{"compound": "GdMg3Ir5B", "space_group": "P2/m", "method": "r2SCAN meta-GGA", "site magnetic moment (max.) [μ_B]": 7.04, "spontaneous magnetization [T]": 0.00, "modulus of the electron spin polarization P(EF) [%]": 0.0, "ferromagnetic stabilization energy relative to the lowest competing magnetic order [meV per magnetic atom]": -1}
{"compound": "Cu2NiF6 (copper nickel fluoride)", "space_group": "#14", "method": "r²SCANh", "site magnetic moment (max.) [μ_B]": 1.73, "spontaneous magnetization [T]": 0.00, "ferromagnetic stabilization energy relative to the lowest competing magnetic order [meV per magnetic atom]": -19}
{"compound": "MnBeSi (manganese beryllium silicide)", "space_group": "#129", "method": "r²SCAN+rVV10", "site magnetic moment (max.) [μ_B]": 2.29, "spontaneous magnetization [T]": 0.00, "modulus of the electron spin polarization P(EF) [%]": 0.0, "ferromagnetic stabilization energy relative to the lowest competing magnetic order [meV per magnetic atom]": -60}
{"compound": "LiCr2N2 (lithium chromium nitride)", "space_group": "#139", "method": "r2SCAN meta-GGA", "site magnetic moment (max.) [μ_B]": 2.31, "spontaneous magnetization [T]": 0.00, "modulus of the electron spin polarization P(EF) [%]": 0.0, "ferromagnetic stabilization energy relative to the lowest competing magnetic order [meV per magnetic atom]": -250.6}
{"compound": "α-Cr2SrO4", "method": "r²SCAN+rVV10", "site magnetic moment (max.) [μ_B]": 2.37, "spontaneous magnetization [T]": 0.00, "ferromagnetic stabilization energy relative to the lowest competing magnetic order [meV per magnetic atom]": -50}
{"compound": "chromium orthoniobate", "space_group": "#74", "method": "r²SCAN+U", "site magnetic moment (max.) [μ_B]": 2.43, "spontaneous magnetization [T]": 0.00, "ferromagnetic stabilization energy relative to the lowest competing magnetic order [meV per magnetic atom]": -7}
{"compound": "Cr2VS4 (chromium vanadium sulfide)", "space_group": "#12", "method": "r²SCAN+rVV10", "site magnetic moment (max.) [μ_B]": 2.59, "spontaneous magnetization [T]": 0.00, "ferromagnetic stabilization energy relative to the lowest competing magnetic order [meV per magnetic atom]": -154}
{"compound": "PdRuF7 (palladium ruthenium fluoride)", "space_group": "#4", "method": "r²SCAN+rVV10", "site magnetic moment (max.) [μ_B]": 1.50, "spontaneous magnetization [T]": 0.00, "ferromagnetic stabilization energy relative to the lowest competing magnetic order [meV per magnetic atom]": -5.8}
{"compound": "LiCuNiF6 (lithium copper nickel fluoride)", "space_group": "#146", "method": "r²SCAN+U", "site magnetic moment (max.) [μ_B]": 1.65, "spontaneous magnetization [T]": 0.00, "ferromagnetic stabilization energy relative to the lowest competing magnetic order [meV per magnetic atom]": -115}
{"compound": "KTiS2 (potassium titanium sulfide)", "space_group": "#166", "method": "r²SCAN+rVV10", "remark": "the magnetic order is undecided", "site magnetic moment (max.) [μ_B]": 0.77, "spontaneous magnetization [T]": 0.00, "modulus of the electron spin polarization P(EF) [%]": 0.0, "ferromagnetic stabilization energy relative to the lowest competing magnetic order [meV per magnetic atom]": -1.5}
{"compound": "CuRaSi2O6", "space_group": "#123", "method": "r2SCAN meta-GGA", "site magnetic moment (max.) [μ_B]": 0.67, "spontaneous magnetization [T]": 0.00, "ferromagnetic stabilization energy relative to the lowest competing magnetic order [meV per magnetic atom]": -8}
{"compound": "Sr2CuTaO6 (strontium copper tantalum oxide)", "space_group": "#148", "method": "GGA-PBE", "site magnetic moment (max.) [μ_B]": 0.84, "spontaneous magnetization [T]": 0.00, "ferromagnetic stabilization energy relative to the lowest competing magnetic order [meV per magnetic atom]": -130.4}
{"compound": "Rb2FeF4 (rubidium iron fluoride)", "space_group": "#139", "method": "r²SCAN+U", "site magnetic moment (max.) [μ_B]": 3.44, "spontaneous magnetization [T]": 0.00, "ferromagnetic stabilization energy relative to the lowest competing magnetic order [meV per magnetic atom]": -25}
{"compound": "CaAgFeF6 (calcium silver iron fluoride)", "space_group": "#148", "method": "r2SCAN meta-GGA", "site magnetic moment (max.) [μ_B]": 3.95, "spontaneous magnetization [T]": 0.00, "ferromagnetic stabilization energy relative to the lowest competing magnetic order [meV per magnetic atom]": -5}
{"compound": "Rb3GdV2O8", "space_group": "P-3m1", "method": "GGA-PBE", "site magnetic moment (max.) [μ_B]": 6.80, "spontaneous magnetization [T]": 0.00, "ferromagnetic stabilization energy relative to the lowest competing magnetic order [meV per magnetic atom]": 0.0}
{"compound": "rutile nickel difluoride", "space_group": "#136", "method": "r²SCAN+U", "site magnetic moment (max.) [μ_B]": 1.75, "spontaneous magnetization [T]": 0.00, "ferromagnetic stabilization energy relative to the lowest competing magnetic order [meV per magnetic atom]": -20, "measured": "ordered moment = 2 μB (tetragonal, for Ni, 23 K)"}
{"compound": "ThOsBr (thorium osmium bromide)", "space_group": "#194", "method": "r²SCAN+rVV10", "site magnetic moment (max.) [μ_B]": 0.19, "spontaneous magnetization [T]": 0.08, "modulus of the electron spin polarization P(EF) [%]": 15, "ferromagnetic stabilization energy relative to the lowest competing magnetic order [meV per magnetic atom]": 6}
{"compound": "vanadium dichloride", "space_group": "#51", "method": "r²SCAN+rVV10", "site magnetic moment (max.) [μ_B]": 2.42, "spontaneous magnetization [T]": 0.00, "ferromagnetic stabilization energy relative to the lowest competing magnetic order [meV per magnetic atom]": -101}
{"compound": "Ti2MnSi6", "space_group": "C222", "method": "r2SCAN meta-GGA", "site magnetic moment (max.) [μ_B]": 2.27, "spontaneous magnetization [T]": 0.18, "modulus of the electron spin polarization P(EF) [%]": 19, "ferromagnetic stabilization energy relative to the lowest competing magnetic order [meV per magnetic atom]": 0.0}
{"compound": "KMn2As2 (potassium manganese arsenide)", "space_group": "#139", "method": "r2SCAN meta-GGA", "site magnetic moment (max.) [μ_B]": 3.78, "spontaneous magnetization [T]": 0.00, "modulus of the electron spin polarization P(EF) [%]": 0.0, "ferromagnetic stabilization energy relative to the lowest competing magnetic order [meV per magnetic atom]": -242.2}
{"compound": "Rb2MnMoBr6", "space_group": "P2/c", "method": "r²SCAN+U+rVV10", "site magnetic moment (max.) [μ_B]": 4.54, "spontaneous magnetization [T]": 0.00, "ferromagnetic stabilization energy relative to the lowest competing magnetic order [meV per magnetic atom]": -63}
{"compound": "Sm7Cd6Si2 (samarium cadmium silicide)", "space_group": "#65", "method": "r2SCAN meta-GGA", "remark": "4f moments left out; the magnetic order is undecided", "site magnetic moment (max.) [μ_B]": 0.19, "spontaneous magnetization [T]": 0.05, "modulus of the electron spin polarization P(EF) [%]": 6, "ferromagnetic stabilization energy relative to the lowest competing magnetic order [meV per magnetic atom]": 0.0}
{"compound": "ScFe3B2 (scandium iron boride)", "space_group": "#191", "method": "r2SCAN meta-GGA", "site magnetic moment (max.) [μ_B]": 1.88, "spontaneous magnetization [T]": 0.85, "modulus of the electron spin polarization P(EF) [%]": 54, "ferromagnetic stabilization energy relative to the lowest competing magnetic order [meV per magnetic atom]": 22.2}
{"compound": "CrRuAs (chromium ruthenium arsenide)", "space_group": "#62", "method": "r2SCAN meta-GGA", "site magnetic moment (max.) [μ_B]": 3.28, "spontaneous magnetization [T]": 0.00, "modulus of the electron spin polarization P(EF) [%]": 0.0, "ferromagnetic stabilization energy relative to the lowest competing magnetic order [meV per magnetic atom]": -228.6}